Simulation summary

AlCl₃ (aluminium chloride) [C2/m], (001) biaxial strain, ε = -2.25% by PBE+D3(BJ) -> frequency of the lowest Γ-point optical mode (negative values denote imaginary frequencies) 119.2 1/cm, mean electronic dielectric constant ε_∞ 3.173, n_avg (long-wavelength limit, mean over directions) 1.781 [experiment: unstrained AlCl3 (C2/m): refractive index = 1.56 (at 589 nm)]
ReMoWSe₉ (rhenium molybdenum tungsten selenide) [P3m1] by DFT-PBE -> volume 30.9 A^3/atom
MgCa₃LiB₃N₆ [R-3m], (0001) biaxial strain, ε = +2.4% by DFT-r2SCAN -> volume 12.4 A^3/atom
ordered CdSe₀.₅Te₀.₅ [P-4m2] by MACE-MPA-0 (machine-learned potential) -> B_0 36 GPa
Mo₃WS₃Te₅ [Pm], P = 1 GPa by vdW-DF -> theoretical bandgap energy 0.55 eV
AlB₃N₃P [Cm], -1.5% strain along [001], no Poisson relaxation by DFT (LDA) -> theoretical bandgap energy 0.00 eV
NbAl5 [R-3c] by MACE-MPA-0 (machine-learned potential) (remark: without LO-TO splitting) -> highest optical phonon frequency at Γ 354 1/cm
TiNbGe2Si2 [F222], +2% uniaxial strain along [010], other dimensions held by DFT-PBEsol -> mean nearest-neighbour distance 2.574 Å, minimum distance from Ge to its nearest neighbors 2.557 Å, longest Ge bond length in the first coordination shell 2.899 Å
ilmenite-type NiMnO₃ [R-3], -2.4% biaxial strain parallel to (11-20), zero out-of-plane strain by PBE+U (remark: doubtful) -> orientationally averaged effective hole mass (harmonic average) 1.328 m_0
BaBi2Pb [P4/mmm] by PET-OMat-S (machine-learned potential) -> isotropic shear modulus μ (Hill approximation) 10.56 GPa, E_VRH 28.89 GPa, stiffness matrix element C11 43.27 GPa, stiffness matrix element C12 27.70 GPa, stiffness matrix element C13 35.36 GPa, stiffness matrix element C33 54.03 GPa
GeSc₂SeTe₃ [Imm2] by DFT (LDA) -> mass density 5.756 g/cm³, mean nearest-neighbour distance 2.729 Å, cell parameter a 5.650 Å, unit-cell parameter b 5.738 Å, c-axis length 11.11 Å, average Sc-site bond length (6 nearest neighbors) 2.829 Å
Li₂MnN₂ (lithium manganese nitride) [P-3m1], under uniaxial strain of -0.75% in the [1-100] direction by optB86b-vdW+U -> maximum local spin moment 3.277 μB
RuPdZnPb intermetallic [P4mm], (001) biaxial strain, ε = -0.8% by DFT-PBEsol (remark: without LO-TO splitting) -> highest optical phonon frequency at Γ 189 1/cm
CoCrGe₂ (cobalt chromium germanide) [P2₁], under uniaxial strain of -3% in the [001] direction by PW91 -> DOS near E_F (about ±0.2 eV) 0.729 states/eV per atom, spin polarization near the Fermi level -13.54 %, maximum local spin moment 0.831 μB
Ti2Co3Ag [R-3m] by DFT-PBE -> DOS near E_F (about ±0.2 eV) 1.479 states/eV per atom, spin polarization near the Fermi level -39.92 %, maximum local spin moment 1.185 μB
ordered Mg₀.₅Zn₀.₅O [Pm], +2% biaxial strain parallel to (010), zero out-of-plane strain by DFT-PBE -> mean nearest-neighbour distance 2.018 Å, minimum distance from Zn to its nearest neighbors 2.025 Å, longest Zn bond length in the first coordination shell 2.054 Å